| Formula | Symmetry | Case | Theory | Defect formation enthalpy ΔHf [eV] |
|---|---|---|---|---|
| Pb₅S₂SeTe₂ | C2/m | point defect Vac_Te⁰, 30-atom cell, from the pure elements | PET-OMAD-S (machine-learned potential) | 1.88 |